Computed values

Crystal; Space group; System; Functional; Remark; Result
reaction AlCl3* → AlCl2* + Cl* on Al-terminated RuAl(100) precovered with 1.9 chd per nm²; -; 1.61 nm² cell, chd: 1,3-cyclohexadiene; harmonic transition-state theory on rev-vdW-DF2; "this method missed its lab check on clean surfaces' barriers; the saddle has no imaginary mode on a rigid slab; may be too fast, as any rise to the separated fragments isn't counted"; "log10 of the forward rate constant in s⁻¹ at 200 °C 6.6; log10 of the forward rate constant in s⁻¹ at 300 °C 7.7; log10 of the forward rate constant in s⁻¹ at 400 °C 8.5; log10 of the reactive uptake coefficient at 300 °C, excluding site blocking by the layer 0.0"
diamond(111), with one H on each top C atom, after replacing 4.6 H per nm² by Cl; -; removal of one surface atom as CCl4(g), 0.88 nm² slab cell; RPBE//r2SCAN+rVV10; "not checked against measurements; an upper bound"; energy of removal at the most favourable site found, using surface ligands where any are needed 9.41 eV
amorphous multicomponent oxide with In, Ga and Zn cations in a mole ratio of 1:3:2; -; "Ga atom (neighbours O at 1.82, 1.82, 1.84 and 1.93 Å; nearest metal Zn at 2.82 Å; 3.68 Å from the defect) at an O vacancy (charge +2; the missing O was bonded to 1 In, 1 Ga and 2 Zn; nearest metals Ga at 2.0 Å, Zn at 2.1 Å, Zn at 2.5 Å, In at 2.7 Å and Ga at 3.5 Å)"; HSE06 ΔSCF on r2SCAN geometries; "not checked against measurements; a learned potential made the glass; includes a lasting rearrangement of the glass; without the cell's charged background, about 0.2 eV higher per unit of positive charge"; EB(Ga 2p) − ⟨EB(Ga 2p, defect-free film)⟩ 0.17 eV
interfacial Pd in the Rh(111)/Si3N4(0001) coincidence interface (beta polymorph of Si3N4); -; one impurity atom per 1.56 nm², near-coincidence match of 25:3 surface cells, in-plane rotation 30°, misfit accommodated by straining Si3N4 2% and 2%; RPBE; "the same calculation in r2SCAN missed its lab check; an idealized interface, with no sites tried inside the Si3N4; the fracture surfaces are metastable"; Rice-Wang change in work of separation per solute atom, solute on the Rh fracture surface (negative if embrittling) 0.03 eV
Si(111):H; -; "reaction Si(SiH3)4(g) + H* → Si(SiH3)3* + SiH4(g) (exchange with a surface group; the two bonds swap partners) at a surface Si atom, in-plane supercell area 1.15 nm²"; HSE06-D3(BJ)//r2SCAN+rVV10 with a CCSD(T) cluster correction; not checked against measurements; "activation energy with respect to the adsorbed reactant 2.70 eV; relative energy of the transition state (zero = separated reactants) 2.20 eV; Ea,rev (from adsorbed products) 3.01 eV; overall energy barrier including desorption (largest rise from any state to a later one) 2.70 eV"
alpha-Al2O3; R-3c; Ga on Al's site next to Zr on Al's site, charge +1, atom: Ga with 6 O at 1.88 to 2.10 Å, part of the defect; HSE06 ΔSCF on r2SCAN geometries; such values missed their lab check, which had only other elements; Ga 2p BE shift referenced to the gallium-on-aluminum defect with charge 0 0.53 eV
unmodified molybdenum (110); -; ordered monolayer of the thiol C11H25NS (R-SH → RS* + ½ H2, R = 11-aminoundecyl), 1-molecule cell, 3.58 molecules/nm²; rev-vdW-DF2; -; "number of gauche torsions along the tails, Ng 0 per cell; average number of bonds to the surface 3 per molecule; mean bond length between adsorbate S and surface Mo 2.47 Å"
Ru; P63/mmc; randomly placed I atoms on Ru sites, 3.1 per 100 lattice sites; PBEsol; -; "typical I–I nearest-neighbor distance 3.82 Å; typical nearest-neighbor distance from I to Ru 2.67 Å; typical Ru–Ru nearest-neighbor distance 2.60 Å"